Simulation summary

When H4MgO4Zn (space group P2/m, No. 10) is calculated with LDA, the V/N is 7.3 Å^3/atom. When the (110) surface plane of AlCr3GaMn (space group P4mm, No. 99) (8.2 Å thick film) is calculated with PBEsol (remark: doubtful), the average nearest-neighbor distance is 2.323 Å, the slab thickness between the outermost nuclei is 6.879 Å and the minimum interatomic distance is 2.183 Å. We ran PBEsol on the (100) surface plane of Ir3Ni2 (space group C2/m, No. 12) (7.5 Å thick film) and found that its surface energy γ is 3.00 J/m^2. We ran PBEsol on the (11-20) surface of Cu2InScO4 (space group P-3m1) (8.1 Å film) and found that its computed minimum vertical band gap is 0.600 eV. When BaMoO8Sr2Ti (space group R3m, No. 160) is calculated with PBE, the V/N is 16.4 Å^3/atom. When the (001) surface plane of rutile vanadium(IV) oxide (space group P42/mnm, No. 136) (5.7 Å thick film) is calculated with PBE+U (remark: doubtful: it includes the strain energy of another functional's geometry), the surface energy γ is 0.52 J/m^2. We ran r²SCAN on B substituting for Si (next to 4 Si) in SiGe (space group P-3m1) (under -1.2% of biaxial strain in the (0001) plane, 1 in 16) (remark: doubtful: it includes the strain energy of another functional's geometry) and found that its substitution energy E_sub is 0.77 eV. When the neutral tellurium vacancy (VTe) (next to 3 Bi, 1 In and 2 Sb) in a sheet of Bi2InSbTe6 (20-atom host supercell) is calculated with PBEsol (remark: doubtful), the electron work function is 4.60 eV. When MgZnGe2O6 (space group R3) is calculated with rigid-ion Morse (force field), the elastic stiffness c44 is 60.00 GPa, the maximum phonon frequency at Γ (simulation cell) is 865.0 1/cm, the isotropic Poisson ratio (VRH) is 0.295, the aggregate compressional wave velocity V_P is 7.433 km/s, the v_t (polycrystal) is 4.005 km/s and the Debye temperature from elastic constants is 621.4 K. When the (001) surface plane of HfO4V (space group P21, No. 4) (5.0 Å thick film) is calculated with r²SCAN, the electron work function is 3.19 eV. When a film, in (110) orientation, of BiNa (film thickness ~14 Å, {100}-oriented with respect to the parent cubic axes) is calculated with WC, the DOS near E_F (about ±0.2 eV) is 0.457 states/eV per atom. When Al9Sr5 (space group R-3m, No. 166) is calculated with PBEsol, the DOS near E_F (about ±0.4 eV) is 0.461 states/eV per atom. We ran PBE on Ge2PtZr (space group Pmma, No. 51) (remark: doubtful: it includes the strain energy of another functional's geometry) and found that its ΔH_f is -0.56 eV/atom. We ran r²SCAN on Ir2PdNiSi4 (space group Pm) and found that its DOS near E_F (about ±0.4 eV) is 0.240 states/eV per atom. We ran PBE on the (010) surface of M'-YTaO4 (space group P2/c) (5.4 Å film) and found that its valence band maximum below the vacuum level is 7.53 eV. We ran PBEsol on a sheet of HfTi2ZrSe7Te and found that its electron work function is 5.23 eV. We ran PBE0@PBE on the (11-20) surface plane of WZ aluminium arsenide (12.0 Å thick film) and found that its electron affinity is 3.30 eV. In experiments on AlAs (F-43m), the electron affinity is 3.5 eV (approximate value). We ran LDA on a nanosheet of HfS4Sn (space group C2/m, No. 12) (layer count 1) (remark: doubtful: it includes the strain energy of another functional's geometry) and found that its ΔH_f is -1.00 eV/atom. When MoRb4S2Se2 (space group Cmm2, No. 35) is calculated with PBE, the directional harmonic mean hole mass ⟨1/m_h*⟩⁻¹ is 2.332 mₑ, the largest on-site spin moment is 1.418 Bohr magnetons and the Rb4MoS4–Rb4MoSe4 mixing energy (P-43m endmembers as reference) is 0.119 meV/atom. When the (100) surface plane of BeCaGe2Zn (space group P4/nmm, No. 129) (8.1 Å thick film) is calculated with PBE, the electron work function is 3.94 eV. We ran PBEsol on the (001) surface plane of clinopyroxene magnesium metagermanate (space group C2/c, No. 15) (5.1 Å thick film) and found that its average nearest-neighbor distance is 1.786 Å, its slab thickness between the outermost nuclei is 4.405 Å and its minimum interatomic distance is 1.681 Å. When Ag2As2S3Te2Se (space group Cm) is calculated with PET-OMat-S (machine-learned potential), the maximum phonon frequency at Γ (simulation cell) is 399.1 1/cm. When a sheet of SnO is calculated with PW91, the computed largest spacing between adjacent energy levels near the Fermi level is 2.472 eV and the computed ε(lowest unoccupied) − ε(highest occupied) is 2.472 eV. When the (010) surface of MgLa2TiO6 (space group P21/c) (11.1 Å film) is calculated with PBEsol, the electron affinity is 2.84 eV. When Ba2LaNbO6 (space group C2/m, No. 12) is calculated with HSE06@PBE, the computed minimum vertical band gap is 5.179 eV. We ran rSCAN on Sb3AsO6 (space group P21) and found that its average electron effective mass is 1.07 mₑ. We ran PET-MAD-S 1.6 (machine-learned potential) on LuMg (space group P-6m2, No. 187) and found that its modulus of rigidity (Hill average) is 14.24 GPa, its Young's modulus E in the Hill approximation is 38.29 GPa, its elastic stiffness c11 is 54.21 GPa, its elastic stiffness c12 is 39.17 GPa, its elastic stiffness c13 is 23.37 GPa and its elastic stiffness c33 is 92.21 GPa. When MoSTe (space group P3m1, No. 156) is calculated with rev-vdW-DF2, the a-axis lattice constant is 3.349 Å and the cell parameter along the c axis is 26.34 Å. We ran r²SCAN on a neutral lattice vacancy (VGe) in germanium-IV (32-atom host supercell) and found that its mean outward relaxation of the nearest neighbours around the defect is -0.406 Å and its maximum host-atom displacement is 1.175 Å. We ran PBE+D4 on the (11-20) surface plane of wurtzite gallium monoarsenide (space group P63mc, No. 186) (8.0 Å thick film) and found that its valence band maximum below the vacuum level is 5.16 eV. Experiment gives GaAs (F-43m) an ionisation energy of 5.56 eV. When hafnium at the niobium position (HfNb) in NbP (niobium monophosphide) (space group I41md, No. 109) (on 1 of 18 sublattice sites) is calculated with revTPSS, the computed ε(lowest unoccupied) − ε(highest occupied) is 0.000 eV. We ran LDA on the (001) surface plane of Be3Cu (space group C2/m, No. 12) (19.3 Å thick film) and found that its surface energy γ is 2.43 J/m^2.